First-principles data

*MoO2Br2 → *MoO2Br + *Br on Mo(110) predosed with bromine to 3.6 atoms nm⁻², simulation cell of 1.12 nm² in the surface plane by harmonic transition-state theory on optB88-vdW//rev-vdW-DF2 (remark: the same calculation in rev-vdW-DF2 missed its lab check on clean surfaces' barriers; the layer rearranges into a higher form than its reference, and a lower one may exist; it may split as it lands; the saddle has no imaginary mode on a rigid slab; may be too fast, as any rise to the separated fragments isn't counted) => decadic logarithm of the forward rate coefficient in s⁻¹ at 200 °C 9.6, decadic logarithm of the forward rate coefficient in s⁻¹ at 300 °C 10.1, decadic logarithm of the forward rate coefficient in s⁻¹ at 400 °C 10.5
dissociation of adsorbed N₂H₄ into 2 adsorbed NH₂ on Ni(111) by harmonic transition-state theory on optB88-vdW//rev-vdW-DF2 (remark: the same calculation in rev-vdW-DF2 missed its lab check on barriers) => decadic logarithm of the forward rate coefficient in s⁻¹ at 200 °C 9.6, decadic logarithm of the forward rate coefficient in s⁻¹ at 300 °C 10.3, decadic logarithm of the forward rate coefficient in s⁻¹ at 400 °C 10.9, log10(k_rev/s⁻¹) at 300 °C, per site at unit coverages -3.3, log10 of the reaction probability per gas-surface collision at 300 °C 0.0